| crystal | method | remark | band offset VBM(HfNBr) − VBM(Bi₂Se₃) [eV] |
|---|---|---|---|
| Bi2Se3 on HfNBr | r²SCAN+rVV10 with HSE06 band edges | this method failed a lab check: barrier for holes | -0.667 |